DFT results

PtNO2F6 [Cmmm, #65] (under 1 GPa pressure) was studied in HSE06+D3(BJ), where its largest spin moment on one atom equals 0.496 μB.